DFT results

According to PBE0-D3(BJ)//ωB97X-D3(BJ), the oxidative addition reaction MoCl₄ + GeH₄ → MoH(GeH₃)Cl₄ in the gas phase (remark: the same calculation in ωB97M-V missed its lab check on activation energies; part of the path wasn't followed, so the barrier may be higher) has a Δ‡H at 298 K referenced to the separated reactants (singlet reaction path) of 121.0 kJ mol⁻¹.